{"formula": "Si2TeSe3", "sg": "Cm", "xc": "r²SCAN+rVV10 shifted to the HSE06 gap", "refractive index at 589 nm for light polarized at 13° to a": 2.33, "refractive index at 589 nm at 45° to the c axis": 2.53, "RI at 589 nm (along b)": 2.73}